| Crystal | Symmetry | Case | Functional | Remark | Result | lab value |
|---|---|---|---|---|---|---|
| tetragonal TaBe8Sn3Si4As16 | I-4 | - | r2SCAN meta-GGA | the magnetic order is undecided | maximum on-site magnetic moment 0.50 μB; μ_0M_s 0.02 T; energetic preference for ferromagnetism over the lowest-lying alternative ordering -1 meV per magnetic atom | - |
| monoclinic Ta3V7Si6 | Cm | (010) face | r2SCAN meta-GGA | - | vacuum work function 4.03 eV | - |
| hexagonal HeTi36 | P-6m2 | spin-unpolarized | r2SCAN meta-GGA | - | formation energy 0.09 eV per atom | - |
| o-Fe3B | - | - | r2SCAN meta-GGA | - | maximum on-site magnetic moment 2.68 μB; μ_0M_s 2.11 T; abs(P(E_F)) 21 %; energetic preference for ferromagnetism over the lowest-lying alternative ordering 219 meV per magnetic atom | Fe3B (phase not stated): saturation magnetisation = 1.6 T (298 K) |
| rhombohedral Y3Ti5N8 | R-3m | - | r2SCAN meta-GGA | - | volume 11.2 Å3/atom | - |
| Ca4Mg3Al5 | P63/mmc | - | r2SCAN+rVV10 | - | elongation of the equilibrium crystal habit 1; particle flatness (Wulff model) 1.07; fraction of the Wulff shape covered by the predominant {hkl} family 42 %; mean surface energy of the equilibrium morphology 0.95 J m⁻²; formation energy of a 5 nm nanoparticle -0.085 eV per atom; sphericity (Wulff construction) 0.97 | - |
| LiBiBr4 | C2/m | - | r2SCAN meta-GGA | - | calculated band gap 2.70 eV | - |
| cubic SrIrP | P213 | (412) face | r2SCAN meta-GGA | - | E_surf 1.25 J m⁻² | - |
| orthorhombic Sc4S3 | Cmmm | (010) face | r2SCAN+rVV10 | - | E_surf 0.95 J m⁻² | - |
| cubic Nd2Pd21As6 | Fm-3m | - | r2SCAN meta-GGA | - | B_0 151 GPa | - |
| cubic LiBC4N4 | P-43m | start: r²SCAN | G₀W₀@r2SCAN | - | G0W0-corrected r2SCAN minimum direct band gap 10.92 eV; G₀W₀/r²SCAN gap difference E_g(direct) − E_g(fundamental) 0.13 eV | - |
| A15 V3As | Pm-3n | - | DFT (PBEsol) | - | volume 12.7 Å3/atom | - |
| tetragonal Sr5Sn2Bi | I4/mcm | - | DFT (PBEsol) | - | volume 36.3 Å3/atom | - |
| monoclinic Bi2AsS2 | C2/m | - | r2SCAN+D4 | - | interlayer slip barrier per unit area 6.77 meV/Å^2 | - |
| orthorhombic YF3 | Pnma | Cd on Y's site | the study of a defect (r2SCAN, against HSE06's band edges, with one trapped carrier's self-interaction removed) | - | defect formation energy at mid-gap under the most favorable growth conditions -1.60 eV | - |
| triclinic Al7Ge8SbO28 | P1 | - | HSE06 hybrid DFT | - | calculated band gap 4.64 eV | - |